{"formula": "hafnium germanate", "sg": "P-421m, #113", "xc": "DFT-PBEsol", "Debye temperature (elastic) [K]": 563.8}
{"formula": "Mg2LaPd", "sg": "Cmcm", "xc": "hybrid DFT (HSE06)", "Debye temperature (elastic) [K]": 255.9}
{"formula": "K6H4ClF", "sg": "C2/m, #12", "xc": "hybrid DFT (HSE06)", "Debye temperature (elastic) [K]": 288.2}
{"formula": "TlSO2F", "sg": "P21/m, #11", "xc": "SevenNet-0 (machine-learned potential)", "Debye temperature (elastic) [K]": 140.0}
{"formula": "Y3Ga", "sg": "Cmmm", "xc": "hybrid DFT (HSE06)", "Debye temperature (elastic) [K]": 269.1}
{"formula": "Ti3MoN2", "sg": "C2/m", "xc": "DFT-PBEsol", "Debye temperature (elastic) [K]": 565.1}
{"formula": "YCu2Zn", "sg": "Pnma, #62", "xc": "DFT-PBEsol", "Debye temperature (elastic) [K]": 294.4}
{"formula": "Ba3Al2Ge2", "sg": "Immm, #71", "xc": "DFT-PBEsol", "Debye temperature (elastic) [K]": 225.4}
{"formula": "SrEuCa12", "sg": "R-3, #148", "xc": "MACE-MPA-0 (machine-learned potential)", "Debye temperature (elastic) [K]": 186.3}
{"formula": "SrPbTi6O14", "sg": "Pm, #6", "xc": "MACE-MPA-0+D3(BJ) (machine-learned potential)", "Debye temperature (elastic) [K]": 512.1}
{"formula": "In2Al2PAs3", "sg": "Cmm2, #35", "xc": "hybrid DFT (HSE06)", "Debye temperature (elastic) [K]": 330.1}
{"formula": "Cs2K2CdAs2", "sg": "R-3m", "xc": "DFT-PBEsol", "Debye temperature (elastic) [K]": 125.5}
{"formula": "K3ScH2F4", "sg": "C2/m, #12", "xc": "PET-MAD-S 1.6 (machine-learned potential)", "Debye temperature (elastic) [K]": 292.0}
{"formula": "Au2ZnSiSe4", "sg": "Pmn21", "xc": "PET-OMat-S+D3(BJ) (machine-learned potential)", "Debye temperature (elastic) [K]": 161.0}
{"formula": "Ca2GaAl2", "sg": "C2/m, #12", "xc": "DFT-PBEsol", "Debye temperature (elastic) [K]": 375.0}
{"formula": "CsICl6", "sg": "R-3m, #166", "xc": "DFT-PBEsol", "Debye temperature (elastic) [K]": 107.9}
{"formula": "Li2AgAsS4", "sg": "I-42m, #121", "xc": "DFT-PBEsol", "Debye temperature (elastic) [K]": 249.6}
{"formula": "Pd4Cu5", "sg": "Immm", "xc": "DFT-PBEsol", "Debye temperature (elastic) [K]": 336.0}
{"formula": "PbGeSi16C2", "sg": "Cm", "xc": "SevenNet-0 (machine-learned potential)", "Debye temperature (elastic) [K]": 362.5}
{"formula": "Ca2Cu2Ga", "sg": "C2/c, #15", "xc": "DFT-PBEsol", "Debye temperature (elastic) [K]": 279.4}
{"formula": "Pt2CuAl", "sg": "I4/mmm, #139", "xc": "DFT-PBEsol", "Debye temperature (elastic) [K]": 330.7}
{"formula": "TaPd", "sg": "P4/mmm, #123", "xc": "WC", "Debye temperature (elastic) [K]": 304.1}
{"formula": "BaMg2Ti2O7", "sg": "Cmm2", "xc": "rigid-ion Morse (force field)", "Debye temperature (elastic) [K]": 543.3}
{"formula": "CaLaPTe", "sg": "R3m", "xc": "DFT-PBEsol", "Debye temperature (elastic) [K]": 279.5}